Simulation summary

[SCAN] Sn8Sb4BrCl3 [R-3m] (remark: doubtful: it includes the strain energy of another functional's geometry): energy of mixing from Sn2SbCl and Sn2SbBr in the R-3m structure = 2.295 meV/atom
[DFT-LDA] Sn4Sb2BrCl [P2/m] (remark: doubtful: it includes the strain energy of another functional's geometry): energy of mixing from Sn2SbCl and Sn2SbBr in the R-3m structure = 3.195 meV/atom